First-principles data

clean TiN(100) surface, surface Ti atom (bonded to 5 N, and to O of the adsorbate; 0.2 Å above the adsorbate-free surface's top heavy atom) beside intact adsorbed butanal, coverage 0.86 per nm²; r2SCAN ΔSCF on r2SCAN+rVV10 geometries (remark: its lab check passed, but had no case like this); Ti 2p3/2 chemical shift referenced to the substrate's own Ti 2p3/2 line 0.76 eV; initial-state contribution to the Ti 2p3/2 core-level shift relative to the substrate peak 0.59 eV; Ti 2p3/2 XPS shift due to final-state effects, measured from the substrate's own peak 0.17 eV